DFT results

[r2SCAN+rVV10] Ba8Bi4O3 (I4/mmm): net magnetic moment μ = 0.00 μ_B/atom
[DFT-r2SCAN] ZrMo3B2C2 (Amm2): B0 = 290 GPa
[DFT (LDA)] Ca4Ag3In (R-3m): V/N = 23.6 Å³/atom
[DFT-r2SCAN] Zr2TaFe8Al (R3m), (10-11) facet (remark: on the Fe3Al side of (10−11), N next to Fe and Zr, H to Al, Fe and Zr): EFS(NH3 dissociation, adjacent fragments, r²SCAN) = -1.79 eV
[DFT-r2SCAN] ZnBe26Se27 (F-43m), (110) facet: VBM depth below vacuum = 6.23 eV
[G0W0 with spin-orbit coupling] ZnSnAsP (I212121): theoretical bandgap energy = 1.15 eV
[r2SCAN+rVV10] RbErHgTe3 (Cmcm), (100) facet, atoms: as cut (remark: a learned potential puts a cut that couldn't be used 0.06 J/m² lower; 4f levels left out): ionization energy (IE) calculated with a semilocal XC functional = 4.30 eV, semi-local DFT electron affinity (EA) = 3.10 eV
[r2SCAN+rVV10] Ba4P2O (Cmce): mass density = 4.73 g/cm3, formation energy with respect to competing phases = -14 meV per atom, atomisation energy per atom = 4.41 eV per atom
[DFT-r2SCAN] α-Na2MoO4, neutral O vacancy defect (VO), μ_O at the O-rich limit: formation energy = 5.30 eV
[DFT-r2SCAN] LiHgAsO4 (I-4), neutral O vacancy defect (VO), μ_O at the O-rich limit: formation energy = 1.89 eV
[DFT-r2SCAN] Sc32CuSb31 (Im-3m): E_form = -0.66 eV per atom
[r2SCANh] Mg8Ge7SiAs12P4 (P1): V/N = 23.6 Å³/atom
[DFT-r2SCAN] kotoite-type Ni3(BO3)2, neutral O vacancy defect (VO), μ_O at the O-rich limit: formation energy = 5.68 eV
[DFT-r2SCAN] Hf5Ga3 (P63/mcm): B0 = 128 GPa
[DFT-HSE06] ZrNbO4F (P2221): theoretical Eg^dir = 4.74 eV, bandgap calculated with spin–orbit coupling (SOC) = 4.69 eV
[r2SCAN+rVV10] Ca5Ga2Bi6 (Pbam), elements: Bi and Ga: lowest Bi–Ga antisite pair formation energy = 0.99 eV